Simulation summary

Calculations on the gas-phase reaction SiH₃O⁻ → SiH₃ + O⁻ (parent molecule: siloxy radical) with ωB97M-V//ωB97X-D3(BJ) (remark: not checked against measurements) yield a ΔE of dissociation at 0 K of 6.35 eV.
Calculations on a free-standing (001) slab of nonpolar orthorhombic (Pbcn) Hf₀.₅Zr₀.₅O₂ with 6 cation layers (indices defined for lattice constants 5.0, 5.7, 5.2 Å, hafnium and zirconium occupying alternate planes, double-sided adsorption with 2 H₂O per side in a 28 Å² cell) with r2SCAN+rVV10 (remark: not checked against measurements) yield a bulk-referenced out-of-plane strain between cation planes 1 and 2 (labeled from the surface, two-face average) of 0.2 %, a bulk-referenced out-of-plane strain between cation planes 2 and 3 (labeled from the surface, two-face average) of -0.1 % and a bulk-referenced out-of-plane strain between cation planes 3 and 4 (labeled from the surface, two-face average) of 0.1 %.
Calculations on SiH2(NHtBu)2 adsorbed on a free monolayer of MoS2 (not dissociated, surface concentration 0.72E14 cm-2) with rev-vdW-DF2//r2SCAN+rVV10 (remark: not checked against measurements) yield an adsorbate binding energy Eb (more negative = stronger binding) of -0.63 eV.
Calculations on the gas-phase reaction [Cu(OEt)]2 → 2 Cu(OEt) with ωB97M-V//PBE0-D3(BJ) (remark: not checked against measurements; unsure, as CCSD(T) disagrees) yield a dissociation enthalpy at 298 K of 216.7 kJ/mol, a ΔG (298 K, 1 bar) of 160 kJ/mol, a ΔG (500 K, 1 bar) of 119 kJ/mol and a ΔG (700 K, 1 bar) of 80 kJ/mol.
Calculations on gaseous SbH2Et (name: ethyldihydridoantimony) with binary-encounter-Bethe (BEB) theory on Hartree-Fock orbitals with an ωB97M-V threshold (remark: not checked against measurements) yield a σ_max (total electron-impact ionization) of 11.1 Å² and an electron energy at the ionization cross section maximum of 63 eV.
Calculations on D022 Ni₃V with RPBE + Boltzmann transport with electron-phonon scattering (remark: the same calculation in r2SCAN missed its lab check) yield a ρph along the a axis at 295 K of 15.8 μΩ·cm, a ρph along the c axis at 295 K of 15.5 μΩ·cm, a phonon-limited electrical resistivity at 295 K from the direction-averaged conductivity of 15.7 μΩ·cm and an electron mean free path at 295 K, ρλ/ρph of 7.77 nm.
With transition-state theory on r2SCAN+rVV10, we obtain for the reaction [C4H4N]* + HfCl4 → Cl* + [C4H4N]HfCl3 at a full inhibitor layer of pyrrole (bound by pyrrole + OH* → C4H4N* + H2O; 3.3 per nm²) on amorphous HfO2 with 6.7 OH per nm² (1.19 nm² cell, gas at 10 Pa) (remark: not checked against measurements; from a constrained structure, not a true saddle; in the adsorbed product the ligand only bridges to the surface; one patch of a glass that a learned potential made; other bonds change too; the products lie above the transition state; with estimated vibrations) a log₁₀ of the net reaction rate per surface site (s⁻¹) at 150 °C, side reactions ignored of 3.8, a log₁₀ of the net reaction rate per surface site (s⁻¹) at 250 °C, side reactions ignored of 3.0 and a log₁₀ of the net reaction rate per surface site (s⁻¹) at 350 °C, side reactions ignored of 2.3.
With r2SCAN ΔSCF on HSE06 geometries, we obtain for a Hf atom (bonded to 5 O at 2.01 to 2.35 Å and 2 As at 2.80 to 2.96 Å; 1.1 Å into the amorphous HfO2 from the interface) in a stack of HfO₂ layer on the (110) surface of GaAs (remark: atoms' shifts narrowly missed their lab check; one small model of the interface; the frozen core made Hf's shifts 21% too large in test molecules) an EB − ⟨EB⟩ for Hf 4f (average taken inside the amorphous HfO₂) of -0.47 eV.